First-principles data

bare Si(111), with adatoms and rest atoms (2×2), surface Si atom (bonded to 3 Si, and to Cl of the adsorbate; 1.2 Å below the adsorbate-free surface's top heavy atom) beside reacted HfCl4 (split into Cl3Hf (on Si) and Cl (on Si)), adsorbed at a surface density of 0.65 × 10¹⁴ per cm² by r2SCAN ΔSCF on r2SCAN+rVV10 geometries (remark: its lab check passed, but had no case like this; the real surface's full reconstruction is left out; other products may be lower) → core-level Si 2p3/2 binding energy (from the vacuum level of the adsorbate-free surface, calibrated to one measured line) 105.00 eV, core-level Si 2p3/2 binding-energy shift (relative to the substrate's own line) 0.93 eV, initial-state part of the Si 2p3/2 shift (relative to the substrate's own line) 0.66 eV, final-state (screening) part of the Si 2p3/2 shift (relative to the substrate's own line) 0.27 eV